Simulation summary

Calculations on Ba3Rh2O9 (R-3c) (T/K = 600) with r2SCAN yield a frequency ω at which the normalized cumulative κL of 100 nm grains reaches 50% of 53 cm⁻¹ and a frequency ω at which the normalized cumulative κL of 100 nm grains reaches 90% of 250 cm⁻¹.

With HSE06 + SOC, we obtain for Ag3SbS4 (I-42m) a Seebeck tensor component Saa at 600 K without doping of -643 μV/K, a Seebeck tensor component Saa at 900 K without doping of -403 μV/K, a Seebeck tensor component Scc at 600 K without doping of -602 μV/K and a Seebeck tensor component Scc at 900 K without doping of -392 μV/K.